At the r2SCAN meta-GGA level, CoZn2In (Cmmm, orthorhombic) shows an energy of formation of 0.00 eV/atom.